First-principles data

Bi2Sb2Se3Te3 (P2/m) was studied in HLE16, where its computed band gap equals 0.51 eV.
Within AM05, CaLi2Ga (Fm-3m) is found to have a computed band gap of 0.00 eV.
Within r²SCAN, Nb4Au (Fmmm) (+2.4% uniaxial strain along [001], other dimensions held) is found to have a computed band gap of 0.00 eV.
HgZn5S5Se (P3m1) (-2.4% uniaxial strain along [0001], other dimensions held) was studied in M11, where its computed band gap equals 6.81 eV.
Within GGA-PBEsol, Ca3PClBr2 (P4/mmm) (on the lattice of Ca3AsClBr2) is found to have a computed band gap of 1.60 eV.
BaPb4Te5 (Immm) was studied in HSE, where its computed band gap equals 1.65 eV.
Hf2TiSiC4 (P3m1) (P3m1 order with 20% unlike pairs) was studied in GW (G0W0 from HSE06), where its computed band gap equals 1.38 eV.
SrMoO4 (I4_1/amd) was studied in DD-PBE0, where its computed band gap equals 6.93 eV.
AuAlSnSe4 (P1) was studied in LDA, where its computed band gap equals 0.00 eV.
Within PBEsol+DMFT, CuAsN2 (C2) is found to have a computed band gap of 0.00 eV.
Within HSE06+D3(BJ), Ge2SnSSe5 (Cm) is found to have a computed band gap of 0.84 eV.
Within SCAN+rVV10, Ag7Pb (Fm-3m) is found to have a computed band gap of 0.00 eV.
Within HSE06+D3(BJ), C4H4AlI3N2 (P-1) is found to have a computed band gap of 3.16 eV.
Within BLYP, MnRh2Cd4 (P4/mmm) is found to have a computed band gap of 0.00 eV.
Nb7Cu (I4/mmm) was studied in BEEF-vdW, where its computed band gap equals 0.00 eV.
Within r²SCAN, PbCdS2 (P3m1) (at 2 GPa) is found to have a computed band gap of 1.33 eV.
FeIr6Cu (P4/mmm) (-2.4% uniaxial strain along [110]) was studied in HSE, where its computed band gap equals 0.00 eV.
Within BLYP, Sn2SiGe2 (R3m) (+1.2% biaxial strain in the (0001) plane) is found to have a computed band gap of 0.00 eV.
delafossite CuInO2 (-0.5% uniaxial strain along [1-100]) was studied in HSE, where its computed band gap equals 1.69 eV.
Ti2FePt (P4/mmm) was studied in WC, where its computed band gap equals 0.00 eV.
Pd2Pt2Al (I4/mmm) was studied in sX-LDA, where its computed band gap equals 0.00 eV.
Ta2PtSi2 (Immm) (on the lattice of Zr2PtSi2) was studied in GGA-PBEsol, where its computed band gap equals 0.00 eV.
Within HSE, Ti2Ru2CoCuAl2 (P-4m2) (P-4m2 order with 100% unlike pairs) is found to have a computed band gap of 0.00 eV.
When unstrained NbRu3 (phase not stated) is measured, the band gap is 0 eV (a metal, no gap). Within GGA-PBEsol, L12 NbRu3 (-2.4% uniaxial strain along [110]) is found to have a computed band gap of 0.00 eV.